{"compound": "CaPdPtAu4", "space_group": "I-4m2", "method": "HISS+SOC", "D(E) averaged from about 0.4 eV below to about 0.4 eV above EF [states/eV per atom]": 0.279}
{"compound": "ZnPbTi4N2", "space_group": "No. 187", "system": "neutral vacancy on the titanium sublattice (V(Ti)) (site 1 of 2), 32-atom supercell", "method": "BEEF-vdW", "D(E) averaged from about 0.4 eV below to about 0.4 eV above EF [states/eV per atom]": 0.628}